DFT results

According to r2SCAN, cubic yttrium cobalt antimonide Y12Co6Sb [#204] has a sizes of spin moments (with spin-orbit coupling, Co) of 0.95 μB and a net spin moment (with spin-orbit coupling) of 1.14 μB per formula unit.